hybrid DFT (HSE06) predicts that near-interfacial V_O defect with one F atom added, a-SiO2 on a-InGaZnO4, model #2 (distance from interface 1 into the amorphous InGaZnO4: 3.2 Å) (remark: one site in one model; a nearby site is lower; a lower state of another sort isn't counted; a lower structure may be missing; includes a wider rearrangement of the stack; not checked against measurements) has a binding energy (positive if bound) relative to a free F atom (Fermi level at the VBM of amorphous InGaZnO4) of 4.24 eV and a binding energy (positive if bound) relative to a free F atom (Fermi level at mid-gap of amorphous InGaZnO4) of 5.55 eV.